First-principles data

r²SCAN predicts that a (10-10)-oriented surface of VFeSb in P6_3/mmc (thickness t = 11.3 Å) has a net magnetic moment of 1.0 μB per atom.
PBEsol gives a (100)-oriented surface of Cd4FeOSe4 in I-4 (thickness t = 4.5 Å) a net magnetic moment of 0.4 μB per atom.